Simulation summary

SrRh2As2 in P21/c, (110) surface, 7.8 Å film
functional: r2SCAN meta-GGA
density of states within about 0.4 eV of the Fermi level: 0.351 states/eV per atom

Sc5SiSe4 in I4/m, (100) surface, 8.6 Å film
functional: r2SCAN meta-GGA
surface energy: 0.96 J/m2

LaLuO3 in P3m1, (11-20) surface, 3.7 Å film
functional: GGA-PBEsol
electron affinity: 1.62 eV

CuCrGeS4 in C2/m, monoclinic, neutral antisite germanium on the sulfur sublattice (Ge_S) (next to 1 Cr, 1 Cu and 2 Ge), vs. pure elements, 28 atoms/cell
functional: PET-OMat-S (machine-learned potential)
formation energy: 2.06 eV

AuAg4In (11-20) surface in P3m1, trigonal, slab thickness = 5.9 Å
functional: r2SCAN meta-GGA
mean distance to the nearest neighbour: 2.778 Å
distance between the film's outermost nuclei: 5.332 Å
shortest distance between two atoms: 2.625 Å

Sr2Au3AgGa4 in P-4m2
functional: r2SCAN meta-GGA
lattice constant a: 4.505 Å
lattice constant c: 10.55 Å

InBNP in Cm, monoclinic
functional: GGA-PBEsol
formation energy: 0.13 eV/atom

Al8C3N4 in R-3m, rhombohedral, arsenic dopant on an aluminum site (As_Al) (next to 1 N), 1 in every 24 substituted
functional: HSE06 hybrid DFT
density of states within about 0.4 eV of the Fermi level: 0.105 states/eV per atom